{"compound": "Ge (germanium)", "space_group": "Fd3̄m", "system": "under (111)[1̄1̄2] shear, all other stress components relaxed", "method": "r2SCAN", "interatomic distance of the Ge-Ge neighbours stretched most by the load at 0% strain in shear [Å]": 2.460, "interatomic distance of the Ge-Ge neighbours stretched most by the load at 1.4% strain in shear [Å]": 2.460, "interatomic distance of the Ge-Ge neighbours stretched most by the load at 3.5% strain in shear [Å]": 2.462, "interatomic distance of the Ge-Ge neighbours stretched most by the load at 7% strain in shear [Å]": 2.467, "interatomic distance of the Ge-Ge neighbours stretched most by the load at 10.5% strain in shear [Å]": 2.477, "interatomic distance of the Ge-Ge neighbours stretched most by the load at 14% strain in shear [Å]": 2.492}
{"compound": "NH₂/NH-terminated amorphous Si₃N₄ (4.3 NH₂/nm², 4.3 NH/nm²)", "system": "reaction Mo(cht)(CO)3 → Mo(cht)(CO)2* + CO (Mo(cht)(CO)3 = tricarbonyl(cycloheptatriene)molybdenum) at a full inhibitor layer of butanal (bound by butanal → C4H8O*; 0.9 per nm²), 1.16 nm² supercell", "method": "optB88-vdW//r2SCAN+rVV10", "remark": "not checked against measurements; an unconfirmed saddle; its edge-sharing tetrahedra may be unusually reactive; one patch of a glass that a learned potential made; the slab has a lower form", "ETS − E(separated reactants) [eV]": 0.29, "ΔE‡ (from the adsorbed state) [eV]": 1.38, "change in transition-state energy on inhibition, inhibited minus uninhibited, most favourable site on each surface [eV]": -0.18}
{"compound": "TiN(001)/a-HfO₂/TiN(001) MIM structure with 5.2 added oxygen atoms per nm²", "system": "O atom (bonded to 1 Ti at 1.80 Å and 2 Hf at 2.08 to 2.21 Å; bonded to the added Ti; 3.9 Å into the amorphous HfO2 from the electrode's outer plane) at Ti on Hf's site (2.6 Å into the amorphous HfO2 from the electrode's outer plane) in a stack", "method": "r2SCAN ΔSCF", "remark": "atoms' shifts narrowly missed their lab check; one small model of the interface; the stack has a lower, rebuilt form", "defect-induced shift in the O 1s binding energy of the same atom [eV]": 0.06}
{"compound": "adlayer of atomic O on Si-terminated MnP-type RhSi(011) (axes b < a < c)", "system": "surface cell area 1.58 nm²", "method": "RPBE//rev-vdW-DF2", "remark": "not checked against measurements; the surface itself rearranges; at best metastable in rev-vdW-DF2; may be far too high, as forms that rebuild the surface were set aside", "mean formation energy per adsorbate at 15.2 per nm², against O₂(g) [eV]": -1.73}
{"compound": "gaseous AlCl(OSiMe3)", "system": "name: chloro(trimethylsiloxo)aluminium", "method": "binary-encounter-Bethe (BEB) theory on Hartree-Fock orbitals with an ωB97M-V threshold", "remark": "not checked against measurements", "electron-impact total ionization cross section (TICS) at 10 eV [Å²]": 0.274, "electron-impact total ionization cross section (TICS) at 12 eV [Å²]": 0.673, "electron-impact total ionization cross section (TICS) at 15 eV [Å²]": 2.23, "electron-impact total ionization cross section (TICS) at 20 eV [Å²]": 6.71, "electron-impact total ionization cross section (TICS) at 30 eV [Å²]": 12.8, "electron-impact total ionization cross section (TICS) at 50 eV [Å²]": 17.7}
{"compound": "uncharged aqueous species [Al(OH)₃(H₂O)₂]", "system": "singlet trigonal-bipyramidal complex", "method": "ωB97M-V/SMD//B3LYP-D4 with 12 explicit outer waters", "average net IAO charge on all outer waters combined [e]": 0.01}
{"compound": "fourth transition state in the aqueous cleavage of the Hf-O bond of Hf(OH)3-OHf(OH)3 (a cluster model of HfO2) by HF2⁻", "system": "3 further explicit waters, etchant at 1 mol/L, a path on which the metal first binds the new group; at this point: Hf-O breaks", "method": "B3LYP-D4/C-PCM", "Hf–O_LG distance (LG: leaving group) [Å]": 3.124, "imaginary frequency magnitude [cm⁻¹]": 91}
{"compound": "aqueous-phase oxidation of Al(OH)₂(H₂O)-SbH₂ (a model cluster for AlSb) with Br₂ at the Al-Sb bond", "system": "single-step oxidation in 1 M etchant, 3 extra water molecules treated explicitly", "method": "ωB97M-V/SMD//B3LYP-D4", "remark": "this method missed its lab check; includes the metal's uptake of water; the metal may hold too few waters", "ΔG(separated reactants → reactant complex) at 25 °C [kJ mol⁻¹]": 6.2, "Gibbs energy of the transition state relative to the separated reactants (Sb-Br forms, Al-Sb breaks and Br-Br breaks, 25 °C) [kJ/mol]": 28.7, "product-complex free energy at 25 °C, referenced to the free reactants [kJ mol⁻¹]": -331.1}
{"compound": "wurtzite Al₀.₆₇Sc₀.₃₃N with 8.33% Ga on the cation sublattice", "system": "(0001) epitaxial film, -2% biaxial strain, alloy modeled by one Al₂₈Sc₁₆Ga₄N₄₈ SQS, polarization reversal of 48 formula units along the lowest path found without constraints", "method": "r2SCAN+rVV10", "remark": "not checked against measurements", "activation barrier for ferroelectric switching [meV per formula unit]": 75.7}
{"compound": "one Zr atom on defect-free freestanding single-layer 1T-PtSe₂", "method": "rev-vdW-DF2 on r2SCAN+rVV10 geometries", "remark": "not checked against measurements; a trap on the path costs more to leave; this method shows no barrier at that structure", "Eb for penetration through the sheet, from the landing site [eV]": -0.02}
{"compound": "O vacancy holding one H in amorphous Ga-Zn oxide (Ga:Zn = 5:1)", "system": "+1 charge state, H–Ga bond lengths 1.66 Å and 1.73 Å, shortest H···O distance 2.72 Å", "method": "r2SCAN", "remark": "a learned potential made the glass; this method's wavenumbers just missed their lab check", "wavenumber of the stiffest harmonic H mode [cm⁻¹]": 1788, "Bader charge of H [e]": -0.47}
{"compound": "4H-SiC", "space_group": "P63mc", "system": "interstitial O next to interstitial O, 4H polytype, charge -1, spin 1/2, about C1 symmetry, nucleus: O with 3 Si at 1.75 to 1.91 Å, part of the defect, 2.1 Å from the atom with the most spin", "method": "DD-PBE0 on HSE06 geometries", "remark": "this charge is never the stable one", "isotropic ¹⁷O HFCC [MHz]": -44.9, "anisotropic part b of the ¹⁷O hyperfine interaction (A∥ = a_iso + 2b) [MHz]": -49.8, "¹⁷O CQ [MHz]": -5.34, "integrated spin magnetization in the atom's Voronoi volume [electrons]": 0.272}
{"compound": "Ag4 cluster on Mo(110)", "system": "no chemical reaction with the support", "method": "r2SCAN+rVV10", "remark": "this method missed its lab check", "energy of the heaped or upright form less the flat-lying form [eV]": 1.07}
{"compound": "single Cu adatom on the Cu_0.75Mg_0.25 surface alloy on Cu(111) (alloyed in the top layer only)", "method": "transition-state theory on r2SCAN+rVV10", "remark": "not checked against measurements; the added element's arrangement is assumed; the prefactor is assumed, and may be tenfold off", "kex per path, adatom ↔ surface atom (T = 25 °C) [s⁻¹]": 0.0018, "kex per path, adatom ↔ surface atom (T = 100 °C) [s⁻¹]": 2.3, "kex per path, adatom ↔ surface atom (T = 250 °C) [s⁻¹]": 8200, "kex per path, adatom ↔ surface atom (T = 400 °C) [s⁻¹]": 770000}
{"compound": "a-InGaZnO (In:Ga:Zn = 1:3:2)", "system": "O atom (bonded to 1 In and 2 Ga at 1.84 to 2.15 Å), melt-quench model no. 3, without defects", "method": "LAK on r2SCAN geometries", "remark": "such values missed their lab check; a learned potential made the glass", "¹⁷O quadrupolar coupling constant C_Q [MHz]": 4.98}
{"compound": "wurtzite gallium nitride", "space_group": "P6₃mc", "system": "point defect Sb_Ga, charge state +2, free-carrier scattering neglected, defect concentration 1 × 10²⁰ cm⁻³, directionally averaged", "method": "PBEsol (partly with r2SCAN force constants) + T-matrix and Boltzmann transport", "remark": "the same calculation in r2SCAN missed its lab check on dopants that give free carriers", "lattice thermal conductivity at 300 K with defect scattering from the mass difference only [W m-1 K-1]": 155}